Calculated properties

We ran r2SCAN meta-GGA on SiC (space group P63mc, #186) and found that its elastic constant (C11) is 524 GPa, its elastic constant (C12) is 110 GPa, its elastic constant (C13) is 51.5 GPa, its elastic constant (C33) is 575 GPa and its elastic constant (C44) is 174 GPa.
We ran r2SCAN+U on alpha-CrPO4 and found that its elastic constant (C44) is 52.4 GPa, its elastic constant (C55) is 71.8 GPa and its elastic constant (C66) is 70.3 GPa.
When C10H13NaO9 (space group P-1, #2) is calculated with r2SCAN+rVV10, the elastic constant (C44) is 1.2 GPa, the elastic constant (C55) is 11.1 GPa, the elastic constant (C66) is 15.5 GPa, the elastic constant (C14) is 0.5 GPa, the elastic constant (C15) is 3.2 GPa and the elastic constant (C16) is -11.5 GPa.
We ran r2SCAN+rVV10 on C16H18Cs2N4O12V2 (space group P-1, #2) and found that its elastic constant (C45) is 3.9 GPa, its elastic constant (C46) is -3.5 GPa and its elastic constant (C56) is -2.8 GPa.
We ran r2SCAN meta-GGA on ZnGdAsO (space group P4/nmm, #129) and found that its elastic constant (C11) is 191 GPa, its elastic constant (C12) is 37.8 GPa, its elastic constant (C13) is 43.3 GPa, its elastic constant (C33) is 116 GPa, its elastic constant (C44) is 25.9 GPa and its elastic constant (C66) is 44.4 GPa.
When aravaipaite (Pb3AlF9·H2O) (space group P-1, #2) is calculated with r2SCAN meta-GGA, the elastic constant (C11) is 79.7 GPa, the elastic constant (C12) is 43.6 GPa, the elastic constant (C13) is 46.5 GPa, the elastic constant (C22) is 73.1 GPa, the elastic constant (C23) is 48.5 GPa and the elastic constant (C33) is 80.8 GPa.
We ran r2SCAN meta-GGA on Ti3AlCN (space group P-3m1) and found that its elastic constant (C11) is 366 GPa, its elastic constant (C12) is 73.9 GPa, its elastic constant (C13) is 98.5 GPa, its elastic constant (C33) is 324 GPa, its elastic constant (C44) is 139 GPa and its elastic constant (C14) is 2.8 GPa.
We ran r2SCAN meta-GGA on YRhIn2 (space group Cmcm) and found that its elastic constant (C11) is 135 GPa, its elastic constant (C12) is 73.1 GPa, its elastic constant (C13) is 96.0 GPa, its elastic constant (C22) is 131 GPa, its elastic constant (C23) is 77.2 GPa and its elastic constant (C33) is 112 GPa.
When Hf7SiO16 (space group P-1, #2) is calculated with r2SCAN meta-GGA, the elastic constant (C45) is 24.5 GPa, the elastic constant (C46) is 5.2 GPa and the elastic constant (C56) is 5.6 GPa.
We ran r2SCAN meta-GGA on Al3Rh2La2 (space group C2/m, #12) and found that its elastic constant (C46) is -1.3 GPa.
We ran r2SCAN+U on CrV3P6O24 (space group R3, #146) and found that its elastic constant (C15) is 1.7 GPa.
We ran r2SCAN+rVV10 on C8H10Br2MnN4O2 (space group C2/c, #15) and found that its elastic constant (C46) is -0.8 GPa.